Computed values

Task: estimate the r2SCAN+rVV10 shifted to the HSE06 gap result for Rb4InAsCl12 (space group P4/mmm).
Answer: refractive index at long wavelengths 1.84, electronic permittivity 3.39, refractive index at 589 nm 2.13, birefringence at long wavelengths 0.017, birefringence at 589 nm 0.267 and onset of direct absorption at 1 per μm 1.96 eV

Q: What does DFT-r2SCAN give for HfIr4Sn6 (space group I-42m)?
A: The resistivity times mean free path along worst axis is 36.2 ×10⁻¹⁶ Ω m².

Q: What does DFT-r2SCAN give for Ba2AgSn6 (space group P-3m1)?
A: The electrons per atom (filled shells, Ba 5p) is 6.0, the band centre from the Fermi level (filled shells, Ba 5p) is -14.23 eV, the electrons per atom (filled shells, Ag 4d) is 9.8, the band centre from the Fermi level (filled shells, Ag 4d) is -5.09 eV, the electrons per atom (filled shells, Sn 5s) is 1.6 and the band centre from the Fermi level (filled shells, Sn 5s) is -7.12 eV.

Q: What does DFT-r2SCAN give for cubic strontium zirconium trioxide?
A: The bulk over shear modulus is 1.71, the longitudinal sound speed is 7.50 km/s, the transverse sound speed is 4.30 km/s, the mean sound speed is 4.78 km/s, the Debye temperature is 586 K and the minimum lattice thermal conductivity is 1.5 W/(m K).

Task: estimate the r2SCAN+U result for GaCrNbO6 (space group P42nm).
Answer: quadrupole coupling size (Cr) 30.0 MHz, highest NQR line (Cr) 15.4 MHz, field gradient Vzz (Nb) 5.98 ×10²¹ V/m², field gradient's asymmetry (Nb) 0.17, quadrupole coupling size (Nb) 46.2 MHz and highest NQR line (Nb) 7.69 MHz

Task: estimate the DFT-r2SCAN result for W2RhIr (space group Pmmm).
Answer: states at the Fermi level 0.41 per eV per atom

Q: What does r2SCAN+rVV10 give for ZrHTeI (space group R3m)?
A: The electron effective mass is 0.71 m_e.

Q: What does r2SCAN+rVV10 give for Sr2AgAuBi2 (space group P-6m2)?
A: The volume is 29.4 Å³/atom.

Q: What does r2SCAN+rVV10 give for AgScTe2 (space group P-4m2)?
A: The formation energy is -0.83 eV/atom.

Q: What does r2SCAN+U give for CaNpVO6 (space group P2_1/c)?
A: The electrons per atom (filled shells, Np 6d) is 1.5, the band centre from the valence band top (filled shells, Np 6d) is -4.01 eV, the electrons per atom (filled shells, Np 5f) is 3.7, the band centre from the valence band top (filled shells, Np 5f) is -1.17 eV, the electrons per atom (filled shells, V 3d) is 2.9 and the band centre from the valence band top (filled shells, V 3d) is -4.27 eV.

Q: What does r2SCAN+U give for Na2InPuBr6 (space group R3)?
A: The electrons per atom (filled shells, In 5s) is 1.9, the band centre from the valence band top (filled shells, In 5s) is -2.24 eV, the electrons per atom (filled shells, In 5p) is 0.8, the electrons per atom (filled shells, Pu 6d) is 1.8, the electrons per atom (filled shells, Pu 5f) is 5.2 and the band centre from the valence band top (filled shells, Pu 5f) is -0.88 eV.

Q: What does DFT-r2SCAN give for ScHf2AuN (space group P4/mmm)?
A: The volume is 16.8 Å³/atom.

Q: What does DFT-r2SCAN give for LaIrGa2Al4 (space group P4/mmm)?
A: The elastic constant (C11) is 192 GPa, the elastic constant (C12) is 53.0 GPa, the elastic constant (C13) is 63.5 GPa, the elastic constant (C33) is 173 GPa, the elastic constant (C44) is 67.9 GPa and the elastic constant (C66) is 57.7 GPa.

Q: What does DFT-r2SCAN give for the 119Sn Mössbauer spectrum of Na2PuSnS4 (space group P2/m)?
A: The isomer shift against CaSnO3 or SnO2 (Sn) is 2.90 mm/s, the quadrupole splitting (Sn) is -0.12 mm/s, the field gradient Vzz (Sn) is 1.43 ×10²¹ V/m² and the field gradient's asymmetry (Sn) is 0.26.

Task: estimate the r2SCAN+U shifted to the HSE06 gap result for LiCeO2 (space group P21/c).
Answer: onset of direct absorption at 1 per μm 2.91 eV, theoretical onset above band gap 0.03 eV, onset of direct absorption at 10 per μm 3.11 eV, direct absorption at 589 nm 0.00 per μm and efficiency of an ideal solar cell 0.5 μm thick by direct absorption 5.6 %

Q: What does DFT-r2SCAN give for Au4In3Sn3 (space group P3m1)?
A: The states at the Fermi level is 0.33 per eV per atom.

Task: estimate the DFT-r2SCAN result for K2NaBrF2 (space group P4/mmm).
Answer: electron density of states mass 0.45 m_e, effective density of conduction states at 300 K 7.6e+18 per cm³, distance to the next conduction band 1.83 eV, hole mass 2.5 m_e, hole density of states mass 12 m_e and effective density of valence states at 300 K 1.1e+21 per cm³

Q: What does DFT-r2SCAN give for ordered YTe0.25Se0.5S0.25 (space group P2/m)?
A: The bulk modulus is 78 GPa.

Q: What does r2SCAN+U+rVV10 give for Na2HgMnI6 (space group R3)?
A: The mean Bader charge (Na) is 0.86 e, the mean Bader charge (Hg) is 0.54 e, the mean Bader charge (Mn) is 1.22 e and the mean Bader charge (I) is -0.58 e.

Task: estimate the DFT-r2SCAN result for Yb2Pt (space group Pnma).
Answer: permittivity at 633 nm (ε1) -1.2 and permittivity at 633 nm (ε2) 22

Q: What does DFT-r2SCAN give for LaPd5P (space group P4/mmm)?
A: The states at the Fermi level is 0.38 per eV per atom.

Q: What does r2SCAN+rVV10 shifted to the HSE06 gap give for K3YU2Se6 (space group C2/m)?
A: The theoretical onset above band gap is 0.00 eV, the onset of direct absorption at 10 per μm is 1.45 eV, the direct absorption at 589 nm is 14 per μm and the efficiency of an ideal solar cell 0.5 μm thick by direct absorption is 32.6 %.

Q: What does r2SCAN+rVV10 give for NaSr2SbBr8 (space group P2/m)?
A: The hole mass (at 11° from the normal to the ab plane) is 0.83 m_e, the hole mass (at 11° from a) is 2.0 m_e and the hole mass (along b) is 3.0 m_e.

Q: What does DFT-r2SCAN give for LaCuSn (space group F-43m)?
A: The interband ε2 (3 eV) is 12 and the interband ε2 (5 eV) is 8.7.